Simulation summary

When Mg₃₀FeVO₃₂ [P4/mmm, #123] is calculated with r²SCAN+U (remark: the magnetic order is undecided), the magnetic moment is 0.11 μ_B/atom.